r2SCAN+SOC gives a neutral missing scandium atom (next to 11 Sc and 1 Ta) in Sc₈Ta (I4/mmm) (27-atom cell, Ta-rich) (remark: doubtful: it includes the strain energy of another functional's geometry) a formation energy of 1.95 eV.
BEEF-vdW predicts that a neutral In-on-Al antisite (site 4 of 4) in In2Al4PSb5 (P1) (24-atom cell, from the pure elements) (remark: doubtful: it includes the strain energy of another functional's geometry) has a formation energy of 0.52 eV.